Calculated properties

r2SCAN meta-GGA run on Mo at the [0001]-tilt Σ7 (213̄0) symmetric grain boundary in hcp Ru, solute coverage 1.64 atoms/nm² (remark: this method missed its lab check) finished: segregation energy at the most favorable segregation site, referenced to the lowest-energy bulk Ru site (negative means segregation is favorable) = -0.41 eV
r2SCAN ΔSCF on r2SCAN+rVV10 geometries run on dimerized (100) face of Si₀.₅Ge₀.₅, each dimer carrying OH on its silicon atom and H on its germanium atom, with the OH groups zigzagging from side to side along the row, Si atom (in C3H9Si; bonded to 3 C, and to O of the surface) of the adsorbed product of the step O-H* + SiMe3(NMe2) → O-SiMe3* + HNMe2, adsorbate coverage of 0.82 per nm² (remark: its lab check passed, but had no case like this; one random arrangement of the alloy; the product may have lower forms) finished: Si 2p3/2 binding energy (referenced to the vacuum level of the adsorbate-free surface, calibrated to one measured line) = 105.51 eV, silicon 2p3/2 core-electron binding energy shift (ΔCEBE) from the same level in the substrate = 1.88 eV, Si 2p3/2 BE shift from the substrate line (initial-state part only) = 0.02 eV, ΔBE_final(Si 2p3/2) vs. substrate peak = 1.86 eV
HISS run on a Ge vacancy near the interface of pseudomorphic Si0.75Ge0.25 on Si(001), 7.6 Å into the Si0.75Ge0.25 from interface 1, at a site bonded to 2 Ge + 2 Si, Fermi level at the VBM of Si0.75Ge0.25, against Ge (remark: one site in one model; not checked against measurements) finished: E_form(q = +2) = 4.16 eV, E_form(q = +1) = 4.08 eV, E_form(q = 0) = 4.19 eV, E_form(q = -1) = 4.80 eV
optB88-vdW//rev-vdW-DF2 run on the reaction hfac* → CF3C(O)CC(CF3)O* + H* on Rh(111), hfac: hexafluoroacetylacetonate (remark: the same calculation in rev-vdW-DF2 missed its lab check) finished: reaction barrier measured from the adsorbed reactant = 0.94 eV
r2SCAN-D4//ωB97X-D3(BJ) run on gas-phase dissociative ionization e⁻ + 1-C6H12 → CH2CHCH2CH2 + C2H5⁺ + 2 e⁻, parent molecule: 1-hexene finished: thermochemical onset at 0 K = 11.60 eV
PBE0-D3(BJ) on r2SCAN+rVV10 geometries run on amorphous SiCN:H dielectric whose H atomic fraction is 39% (represented by Si₃₆N₂₂C₂₈H₅₄), reaction Si-C + CH3OH → Si-OCH3 + H-C of one molecule with one Si-C bond, scissile bond of 1.92 Å chosen to give a low-energy transition structure, attacked Si center bearing 2 N and 2 C, departing C bearing 1 H and 3 Si, angled 93°, 102° and 146° from that bond (remark: the same calculation in r2SCAN+rVV10 missed its lab check on reaction energies; the glass is a bond-switching model) finished: overall reaction energy from the free gas molecule and guest-free glass to the product (negative if downhill) = -1.08 eV
r2SCAN meta-GGA run on wurtzite GaN in P6₃mc, no. 186, Arᵢ defect, in the lowest-energy configuration along its migration path (remark: not checked against measurements) finished: lowest eigenvalue of the elastic dipole tensor in charge state 0 (positive for lattice expansion) = 17.8 eV, intermediate eigenvalue of the elastic dipole tensor in charge state 0 (positive for lattice expansion) = 17.8 eV, highest principal component of the elastic dipole tensor, P_max (charge state 0, positive for expansion of the host) = 43.3 eV
rev-vdW-DF2 run on α-cristobalite SiO2(101) with 4.9 single silanols per nm², band of the Si-O stretch of OH bonded to Si (mixed with the motion of the slab's own bonds; one mode per cell) at the reacting site after the step O-H* + RuCp2 → O-Ru(C5H5)* + CpH, 1.6 nm² cell (remark: such values missed their lab check in r2SCAN+rVV10; the product may have lower forms) finished: ω_harm = 893 cm⁻¹
harmonic transition-state theory on r2SCAN+rVV10//rev-vdW-DF2 run on loss of iodine from SiI₂OC(CH₃)(CHC(CH₃)(O))* to form SiIOC(CH₃)(CHC(CH₃)(O))* and I* on the RuSi(110) facet (CsCl-type, Ru/Si-terminated) (remark: the same calculation in rev-vdW-DF2 missed its lab check on barriers) finished: log10 of the forward rate constant in s⁻¹ at 200 °C = 8.2, log10 of the forward rate constant in s⁻¹ at 300 °C = 8.8, log10 of the forward rate constant in s⁻¹ at 400 °C = 9.2, base-10 logarithm of the per-site reverse rate constant in s⁻¹ at 300 °C and unit coverages = 6.7
CCSD(T)//ωB97X-D3(BJ) run on POCl⁻ formation by electron attachment to gas-phase PO₂Cl with loss of a neutral oxygen atom (remark: not checked against measurements) finished: thermochemical onset at 0 K = 3.54 eV
transition-state theory on HSE06-D3(BJ)//r2SCAN+rVV10 run on p(2×2) buckled-dimer reconstruction of clean Si(100), etch step PF3(g) → F (on 1 Si) + PF2 (on 1 Si) (PF3 breaking its P-F bond), periodic slab with a lateral area of 1.18 nm² (remark: not checked against measurements; a higher saddle may lie on the way) finished: log10(r/s⁻¹) for barrier crossing per vacant site from the gas at 1 Torr and 250 °C = 3.8, log10(r/s⁻¹) for barrier crossing per vacant site from the gas at 1 Torr and 600 °C = 3.1, log10 of the rate constant in s⁻¹ for passage from the adsorbed state through the TS at 25 °C = 1.7, log10 of the rate constant in s⁻¹ for passage from the adsorbed state through the TS at 250 °C = 6.6, log10 of the rate constant in s⁻¹ for passage from the adsorbed state through the TS at 600 °C = 9.3
HSE06 on r2SCAN geometries run on a-InGaZnO₄ (low density, 5.53 g/cc), In atom (neighbours O at 2.06, 2.10 and 2.16 Å; nearest metal In at 3.28 Å; 2.38 Å from the defect) with the most spin in its sphere at an O vacancy (charge +1; the missing O was bonded to 3 In and 1 Ga; nearest metals Ga at 2.2 Å, In at 2.3 Å, In at 2.4 Å, In at 2.8 Å and In at 3.0 Å) (remark: a learned potential made the glass; this form is never the stable one in HSE06) finished: s-like net spin within the atom's PAW radius = 0.194 electrons, p-orbital spin population in the atom's PAW sphere = 0.103 electrons, d-orbital spin population in the atom's PAW sphere = -0.002 electrons
transition-state theory on PBE0-D3(BJ) run on gas-phase reaction B(OtBu)3 + H2S → B(OtBu)2(SH) + tBuOH (remark: not checked against measurements; the barrier from the reactants' complex may be much higher) finished: log10 of the pseudo-first-order rate constant in s⁻¹ at 100 Pa of co-reactant and 200 °C = -9.7, log10 of the pseudo-first-order rate constant in s⁻¹ at 100 Pa of co-reactant and 300 °C = -7.6, log10 of the pseudo-first-order rate constant in s⁻¹ at 100 Pa of co-reactant and 400 °C = -6.1
RPBE//rev-vdW-DF2 run on Ta(CH3O)3 adsorbed on Al-terminated Al3Ta(110) (remark: the same calculation in rev-vdW-DF2 missed its lab check) finished: ΔE_form (ref. Ta(s), CH₄(g), H₂O(g), H₂(g)) = 1.64 eV
optB88-vdW//r2SCAN+rVV10 run on a-Si₃N₄ with 4.3 NH₂/nm² and 4.3 NH/nm², reaction N-H* + Hf(OiPr)4 → N-Hf(OiPr)3* + iPrOH (Hf(OiPr)4 = tetraisopropoxohafnium) at a full inhibitor layer of acetylacetone (enol) (bound by Hacac + NH2* → C5H7O2* + NH3; 3.4 per nm²), less one molecule per cell,, lateral cell area: 1.16 nm² (remark: not checked against measurements; from a constrained structure, not a true saddle; its edge-sharing tetrahedra may be unusually reactive; one patch of a glass that a learned potential made; the slab has a lower form) finished: ETS relative to the separated reactants = 1.21 eV, TS energy on the inhibited surface relative to that on the uninhibited surface, each at its best site = 2.48 eV
DFT (PBEsol) run on Cu in place of Ru at the RuAl(110) / TiN(111) (N-terminated) coincidence interface, Γ = 1/1.64 atoms/nm², 13:21 interface supercell, twisted by 11.3°, TiN lattice strained 1.7% and -1.2% (remark: the same calculation in r2SCAN missed its lab check; an idealized interface, with no sites tried inside the TiN) finished: Rice-Wang strengthening energy per solute atom (positive = strengthening, negative = embrittling), solute remaining on the RuAl surface = -0.14 eV